Al₂NAs in R3m, lattice parameters set to Al₂NP values by revPBE+D3(BJ) -> density of states within about 0.2 eV of the Fermi energy 0.171 states/eV per atom, mean Fermi velocity ⟨vF⟩ 5.143 10⁵ m/s
PbAl2SnO6 in R32 by RPBE -> density of states within about 0.2 eV of the Fermi energy 0.048 states/eV per atom
NbRuSr₂O₆ in P4/mmm, ε_biax = -1.6% in the (110) plane by PBE -> density of states within about 0.2 eV of the Fermi energy 0.250 states/eV per atom, spin polarization near the Fermi level -43.73 %, largest atomic spin magnetic moment 0.875 μB, strain-induced change in total energy 6.789 meV atom⁻¹, average in-plane stress (σxx + σyy)/2 (tensile > 0) -5.217 GPa
MnVSb2 in P-3m1 by PBEsol -> density of states within about 0.2 eV of the Fermi energy 0.919 states/eV per atom, mean Fermi velocity ⟨vF⟩ 2.290 10⁵ m/s, spin polarization near the Fermi level 36.54 %, largest atomic spin magnetic moment 2.999 μB
Ge₂S₂TeSe, isolated sheet, biaxially strained in plane by -1.6% by LDA -> density of states within about 0.2 eV of the Fermi energy 0.333 states/eV per atom, strain-induced change in total energy 6.921 meV atom⁻¹, average in-plane stress (tensile positive) -1.802 N/m
ordered NiSi₀.₇₅Ge₀.₂₅ in Pm, ε_biax = -1.2% in the (010) plane by PBEsol -> density of states within about 0.2 eV of the Fermi energy 0.253 states/eV per atom, average in-plane stress (σxx + σyy)/2 (tensile > 0) -1.736 GPa
LaGaGe in P-6m2 by PBEsol (remark: doubtful) -> density of states within about 0.2 eV of the Fermi energy 0.204 states/eV per atom
AlB2-type YSi₂, ε_biax = +3% in the (0001) plane by LDA -> density of states within about 0.2 eV of the Fermi energy 0.574 states/eV per atom, strain-induced change in total energy 19.23 meV atom⁻¹, average in-plane stress (σxx + σyy)/2 (tensile > 0) 5.501 GPa
Pt3Ag in Pm-3m, on the lattice of Pt3Sn by r2SCAN -> density of states within about 0.2 eV of the Fermi energy 0.933 states/eV per atom, mean Fermi velocity ⟨vF⟩ 4.150 10⁵ m/s
Nb₂SiN in P4/mmm, applied [110]–[001] shear of +1.5% by PBE -> density of states within about 0.2 eV of the Fermi energy 0.618 states/eV per atom, mean Fermi velocity ⟨vF⟩ 5.436 10⁵ m/s, strain-induced change in total energy 0.646 meV atom⁻¹, shearing stress (τ) 0.991 GPa
VInCa₂O₆ in P4/mmm by rSCAN -> density of states within about 0.2 eV of the Fermi energy 0.073 states/eV per atom
bcc Fe in Im3̄m by PBE -> density of states within about 0.2 eV of the Fermi energy 0.961 states/eV per atom, mean Fermi velocity ⟨vF⟩ 3.966 10⁵ m/s, spin polarization near the Fermi level 47.90 %, largest atomic spin magnetic moment 2.205 μB; vs measured: ordered moment 2.175 μB (α, for Fe, 300 K, spin moment)
TaZrN₂ in P6̄m2, at 2 gigapascals by LAK -> density of states within about 0.2 eV of the Fermi energy 0.359 states/eV per atom, mean Fermi velocity ⟨vF⟩ 4.580 10⁵ m/s
Ta2CN in P3m1, -2% biaxial strain in the (0001) plane by optB86b-vdW -> density of states within about 0.2 eV of the Fermi energy 0.554 states/eV per atom, mean Fermi velocity ⟨vF⟩ 3.671 10⁵ m/s
SnCuAg₂ in Pmn2₁ by PBEsol -> density of states within about 0.2 eV of the Fermi energy 0.256 states/eV per atom
InCuTe₂ in C2/m by LDA (VWN) -> density of states within about 0.2 eV of the Fermi energy 0.666 states/eV per atom, mean Fermi velocity ⟨vF⟩ 5.873 10⁵ m/s